Computed values

Experimentally, TiRh (phase not stated) has a formation enthalpy of -143 kJ/mol (calorimetry at 1400 K, high-temperature mixing calorimetry). Within MACE-MPA-0 (machine-learned potential), B2 TiRh (Pm-3m, No. 221) is found to have an energy of formation of -0.73 eV/atom.
Within SCAN, tetragonal Hf3 N4 Ta1 (P4/mmm, No. 123) is found to have an energy of formation of -1.70 eV/atom.